DFT results

[GW (G₀W₀@PBE)] K3NaH4 (space group Pm-3m): computed band gap = 4.63 eV
[r2SCAN+rVV10] LaCrCl2F4 (space group I4/mmm): formation energy from the elements = -3.16 eV atom⁻¹
[r2SCAN0] CuAg3Si2S2Se4 (space group P1) (remark: doubtful: it includes the strain energy of another functional's geometry): ΔE_mix vs. Cmc21 Cu2SiSSe2 and Cmc21 Ag2SiSSe2 = 7.380 meV atom⁻¹
[TM] Cd5Zn2Se7 (space group R3m), Bi substituting for Se (site 3 of 7), 1 in 21 (remark: doubtful: it includes the strain energy of another functional's geometry): substitution energy E_sub = 2.49 eV